ErCo2Si2 (#139); r²SCAN; incompressibility: 164 GPa
FeCo3Al2 (#164); r²SCAN; incompressibility: 192 GPa
NdBr2Cl (#6); r2SCAN+rVV10; incompressibility: 38 GPa
PtSn4 (Ccce); r²SCAN; incompressibility: 71 GPa
HgZnTe2 (#122); r2SCAN+rVV10; incompressibility: 48 GPa
Co5Ru3 (#65); r²SCAN; incompressibility: 194 GPa
AgCuZnSnTe4 (#82); r2SCAN+rVV10; incompressibility: 51 GPa
Y6WO12 (#148); r²SCAN; incompressibility: 156 GPa
CoP2O6 (#15); r2SCAN+U; incompressibility: 70 GPa
Nb3GaC2 (#194); r²SCAN; incompressibility: 219 GPa
Fe13O15 (P-1); r2SCAN+U; incompressibility: 154 GPa
Zn2OTe (#122); r²SCAN; incompressibility: 84 GPa